DFT results

When the complex formed by a substitutional Sn atom and N in an interstitial position in c-Si (charge 0, spin 1/2, about Cs symmetry, nucleus: Si with 1 N at 1.76 Å and 3 Si at 2.33 to 2.44 Å, 3.05 Å from the atom with the most spin) is calculated with PBEsol on HSE06 geometries (remark: sensitive to the k-mesh), the net spin on the atom (in its Voronoi cell) is 0.011 electrons.